Q: What does DD-PBE0 on r2SCAN geometries give for Ru interstitial in a-La2O3 (+3 charge state, Fermi level at the middle of the gap, averaged over supercells using the most stable site in each) (remark: not checked against measurements; a learned potential made the glass; the glass settled further in some cells)?
A: The solution energy (atomic Ru reference) is -4.93 eV.

Task: estimate the RPBE on rescaled r2SCAN geometries result for C_i in cobalt aluminide [#221] (lowest-energy site, C coordinated by 2 Co and 4 Al, C from CH4 with H2 as by-product) (remark: not checked against measurements; run without spin, though r2SCAN would give the crystal moments).
Answer: solution energy without ZPE correction 4.75 eV and ZPE-corrected solution energy (ZPE from r2SCAN) 4.23 eV

Q: What does rev-vdW-DF2//r2SCAN+rVV10 give for the reaction OH* + BuNH2 → C4H10N* + H2O (BuNH2 = butylamine) on a-HfO2 (6.7 OH/nm²) (1.19 nm² periodic slab model) (remark: r2SCAN+rVV10 missed its lab check on barriers; one patch of a glass that a learned potential made)?
A: The surface reaction barrier starting from the adsorbed state is 1.19 eV and the ΔETS (vs. separated reactants) is -0.12 eV.

Q: What does rev-vdW-DF2 with HSE06 band edges give for Au on W's site in 2H-WSe2 [P63/mmc] (with the pure elements as reservoirs) (remark: not checked against measurements)?
A: The formation energy with the Fermi level at midgap is 5.16 eV and the ground-state defect charge for EF − EV = Eg/2 is 0.00 e.

Task: estimate the transition-state theory on rev-vdW-DF2//r2SCAN+rVV10 result for HfI4 adsorbed on a full inhibitor layer of trimethoxy(propyl)silane (bound by Si(nPr)(OMe)3 → SiC5H13O2* + CH2O* + ½ H2; 2.0 per nm²) on bare W(110) slab (1.48 nm² periodic slab model) (remark: not checked against measurements; with estimated vibrations).
Answer: Arrhenius E_des for intact molecular desorption at 250 °C 0.54 eV, lg(k_des/s⁻¹), molecular desorption, T = 150 °C 11.3 and lg(k_des/s⁻¹), molecular desorption, T = 250 °C 12.5

Task: estimate the RPBE//rev-vdW-DF2 result for the CCHCH2CCCH2CH2CO + O → CCHCHCCCH2CH2CO + OH reaction with all species adsorbed on Ir(211).
Answer: activation barrier with respect to the separately adsorbed reactants 1.43 eV

Task: estimate the harmonic transition-state theory on RPBE//rev-vdW-DF2 result for Al(N(CH3)2)(Cp)* → Al(Cp)* + N(CH3)2* on Al/Ni-terminated NiAl(110).
Answer: log10 of the forward rate constant in s⁻¹ at 200 °C 6.9, log10 of the forward rate constant in s⁻¹ at 300 °C 8.0, log10 of the forward rate constant in s⁻¹ at 400 °C 8.7 and base-10 logarithm of the per-site reverse rate constant in s⁻¹ at 300 °C and unit coverages 9.1

Q: What does ωB97M-V//ωB97X-D3(BJ) give for the gas-phase dissociation AsEt3⁺ → AsEt2 + C2H5⁺ (remark: not checked against measurements)?
A: The reaction energy for dissociation at 0 K is 2.98 eV.

Task: estimate the ωB97M-V//r2SCAN+rVV10 result for the reaction O-H* + Mo(NtBu)2(NMe2)2 → O-Mo(NtBu)2(NMe2)* + HNMe2 (Mo(NtBu)2(NMe2)2 = bis(tert-butylimido)bis(dimethylamido)molybdenum) at a full inhibitor layer of aniline (bound by aniline + OH* → C6H6N* + H2O; 4.5 per nm²), less one molecule per cell, on a-Al2O3 (7.2 OH/nm²) (1.11 nm² periodic slab model) (remark: not checked against measurements; crowded by its periodic images; from a constrained structure, not a true saddle; one patch of a glass that a learned potential made; the slab has a lower form).
Answer: surface reaction barrier starting from the adsorbed state 6.10 eV

Task: estimate the DD-r2SCAN result for the (N_O + B_Mg) complex in rock salt magnesium oxide (minimum-energy configuration at every charge state) (remark: not checked against measurements).
Answer: lowest principal elastic dipole moment at charge -2 and EF = Ev (positive sign: defect expands the lattice) 10.9 eV, middle of the three eigenvalues of the elastic dipole P, charge state q = -2, Fermi level pinned at the VBM, P > 0 for expansion 21.0 eV and maximum principal elastic dipole, charge -2, EF − E_VBM = 0 (positive for expansion) 21.0 eV

Task: estimate the r2SCAN+rVV10 result for antipolar o-HfO2 (Pbca) with Ce substituted at 6.25% of the cation sites (epitaxially strained to the (001) plane of the polar phase at -2% biaxial strain, in its own lowest-energy orientation, single Hf30Ce2O64 SQS).
Answer: effective coordination number of cerium 6.8, d_mean(Ce), bond length 2.260 angstrom, effective coordination number of hafnium 6.8, d_mean(Hf), bond length 2.136 angstrom, effective coordination number of oxygen 3.4 and d_mean(O), bond length 2.140 angstrom

Task: estimate the HSE06 (partly with r2SCAN force constants) + T-matrix and Boltzmann transport result for Li on Ga's site in ZnInGaO4 [R3m] (ordered model, charge -2, no free-carrier scattering, 1e20 defects/cm³) (remark: the same calculation in r2SCAN missed its lab check on dopants that give free carriers; the real, disordered material conducts heat much less well).
Answer: average phonon-defect relaxation rate 1/τ at 0.5 THz, mass mismatch only 0.0042 ns⁻¹, average phonon-defect relaxation rate 1/τ at 1 THz, mass mismatch only 0.063 ns⁻¹, average phonon-defect relaxation rate 1/τ at 1.5 THz, mass mismatch only 0.30 ns⁻¹, average phonon-defect relaxation rate 1/τ at 2 THz, mass mismatch only 0.84 ns⁻¹, average phonon-defect relaxation rate 1/τ at 3 THz, mass mismatch only 1.2 ns⁻¹ and average phonon-defect relaxation rate 1/τ at 4 THz, mass mismatch only 4.2 ns⁻¹

Task: estimate the PBE0-D3(BJ) result for gaseous HfCp2(NMe2)2.
Answer: dipole moment of the molecule, μ 0.82 D, energy of the highest occupied molecular orbital -5.22 eV, calculated energy difference between the LUMO and the HOMO 4.89 eV, E_ZPVE 874.0 kJ/mol, standard absolute molar entropy, 298 K 576 J/(mol K) and strongest IR band position (harmonic) 2948 cm-1

Q: What does ωB97M-V/SMD//B3LYP-D4 give for the aqueous cleavage of the Si-O bond of SiF3-OSi(NH2)3 (a cluster model of silicon oxynitride) by water (helped by H3PO4) (3 further explicit waters, etchant at 1 mol/L, associative path) (remark: this method missed its lab check)?
A: The Gibbs free energy of association of the separated reactants into the reactant complex at 25 °C is 4.1 kJ/mol, the Gibbs free energy of the first intermediate (adduct) relative to the separated reactants at 25 °C is -8.6 kJ/mol, the G(TS2) − ΣG(isolated reactants) for the Si–O bond-forming step at 25 °C is 7.1 kJ/mol, the ΔG(separated reactants → adduct Int2) at 25 °C is -23.6 kJ/mol, the relative free energy ΔG of the adduct INT3 at 25 °C with the separated reactants as reference is -24.7 kJ/mol and the G(INT4, adduct) − G(separated reactants) at 25 °C is 1.5 kJ/mol.

Task: estimate the r²SCAN result for the 90° Shockley partial dislocation in zinc telluride [#216] (Burgers vector 1/6⟨112⟩, line along ⟨110⟩, glide plane (111), core structure: glide set, unreconstructed, dipole array with cores 20 Å apart) (remark: not checked against measurements).
Answer: E_core (rc = b, mean of Te and Zn cores) 0.204 eV/Å, average line energy of the Te- and Zn-terminated dislocation cores, sum of core, elastic strain and fault terms 0.443 eV/Å, elastic energy prefactor Kb²/(4π) of the dislocation line 0.110 eV/Å and dislocation excess volume per unit length (average of Te and Zn cores) 1.9 Å³/Å

Q: What does RPBE//rev-vdW-DF2 give for HCl on I-precovered Rh(111) (6.0 I/nm²) (periodic surface cell of 1.01 square nanometres) (remark: the same calculation in rev-vdW-DF2 missed its lab check on clean surfaces; it binds differently on the clean surface)?
A: The coverage-induced change in adsorption energy from the clean surface (positive if weaker) is -0.05 eV.

Q: What does PBEsol give for an isolated Cu adatom on Ti(0001) (remark: the same calculation in r2SCAN+rVV10 missed its lab check on barriers; the program warned about an electronic state)?
A: The lowest-barrier direction's hop activation energy is 0.029 eV.

Task: estimate the PBEsol result for polar orthorhombic Hf0.5Zr0.5O2 (space group 29) with cation-site Mg at 6.25% and compensating O vacancies on 3.12% of the O sublattice ((001) film with εxx = εyy = 0% in the film plane, one quasirandom Hf15Zr15Mg2O62 supercell, monodomain, index 1 for the long axis, index 3 for the polarization direction relative to fluorite) (remark: not checked against measurements).
Answer: piezoelectric stress coefficient e33 -0.73 C/m², piezoelectric stress coefficient e31 -0.56 C/m², piezoelectric stress coefficient e32 -1.09 C/m², piezoelectric stress coefficient e15 0.03 C/m² and piezoelectric stress coefficient e24 0.77 C/m²

Q: What does r2SCAN on r2SCAN+rVV10 geometries give for a C atom (in C5O5W; bonded to O and W; one of 2 alike) of the adsorbed product of the step W(CO)6 → W(CO)5* + CO* on Mo(110) (clean surface) (adsorbate coverage of 0.89 per nm²) (remark: the product may have lower forms)?
A: The initial-state Bader charge of C (no core hole) is 0.88 e, the QTAIM charge of C in the presence of the core hole, including the hole's charge is 0.22 e and the Bader electron gain ΔN of the adsorbate in response to core ionization (overestimates the transferred charge) is 0.96.

Task: estimate the r2SCAN+rVV10//rev-vdW-DF2 result for solid Al(PEt3)Cl3 (hypothetical molecular crystal, P21/c, primitive cell containing 4 f.u., structure prototype: the Ga analog) (remark: the same calculation in rev-vdW-DF2 missed its lab check on differences between like compounds).
Answer: E_sub (no ZPE or thermal corrections) 112.5 kJ/mol and sublimation enthalpy at 298 K, estimated as the static lattice energy magnitude minus 2RT 107.6 kJ/mol

Q: What does HSE06 give for Ta on Mo's site beside an adatom of H in free-standing monolayer 2H-MoSe2 (remark: the same atoms are lower as another defect; not checked against measurements)?
A: The complex binding energy (positive if bound) for neutral defects is 1.31 eV.

Task: estimate the harmonic transition-state theory on RPBE//rev-vdW-DF2 result for the reaction MoF5* + SiCl3* → MoF4* + SiCl3F* on Si-terminated Mo3Si(110) (remark: further bonds break past the saddle).
Answer: 200 °C forward rate constant per site at unit coverages, log10(k/s⁻¹) 3.7, 300 °C forward rate constant per site at unit coverages, log10(k/s⁻¹) 5.3 and 400 °C forward rate constant per site at unit coverages, log10(k/s⁻¹) 6.5

Task: estimate the r2SCAN+rVV10 result for an NbOI2-type monolayer of NbOBr2 (at +4% strain along the halogen-bridged axis with the other axis held, relaxed from a polar start) (remark: not checked against measurements).
Answer: lattice constant along the metal-oxygen chain axis 3.869 Å, lattice constant along the halogen-bridged axis 7.279 Å, thickness measured from the bottom atomic plane to the top atomic plane 4.15 angstrom, metal dimerization (long minus short metal-metal distance across the halogen bridges) 1.088 Å, in-plane component of the 2D polarization 121 pC/m and Z_eff per metal atom over its polar displacement 9.8 e

Task: estimate the r²SCAN result for wurtzite-structure AlN containing 16.7 at.% gallium and 16.7 at.% yttrium relative to total cations (fully relaxed, single Al32Ga8Y8N48 SQS).
Answer: open-circuit longitudinal sound velocity along the c axis 8.75 km s⁻¹